{"formula": "2×1-reconstructed Si0.5Ge0.5(100) surface, one F per dimer atom", "case": "etch step F2(g) → F (on its neighbour Si and a further Si) + F (on its neighbour Si), with the surface's Si-Si parted (the first reaction of F2 near the Ge-Si dimer bond of (*Si)2(*SiF)GeF), one Ge at the site coordinated before the step to F at 1.74 Å and Si at 2.40, 2.41 and 2.46 Å, 1.22 nm² simulation cell", "xc": "r2SCAN+rVV10", "remark": "one random arrangement of the alloy", "zero-point energy contribution to the adsorption energy prior to reaction [eV]": 0.03, "zero-point contribution to the reaction energy, referenced to the separated reactants and taken to the product [eV]": 0.05}
{"formula": "(Zn, W) co-doped rutile TiO2 with 1 Zn and 1 W on Ti sites in 8 formula units", "case": "stress-free Cm structure, most stable atomic arrangement found, ideal rutile cell setting (a ≤ b)", "xc": "DFT-LDA", "remark": "the same calculation in PBEsol on the r2SCAN+rVV10 structure missed its lab check; functionals give different space groups", "clamped-ion permittivity ε_∞,a": 7.09, "high-frequency dielectric constant along b": 7.09, "optical-frequency dielectric constant for E ∥ c": 7.58}